DFT results

[r2SCAN+rVV10] CuMg₂AlSe₄ (copper magnesium aluminum selenide) (space group I-42m, No. 121), (102)-oriented surface: surface formation energy = 0.65 J/m2
[G₀W₀@r2SCAN] LaSbO₃ (space group P2₁/m, No. 11): offset of the lowest direct bandgap above the fundamental bandgap in one-shot GW before excitonic corrections = 0.05 eV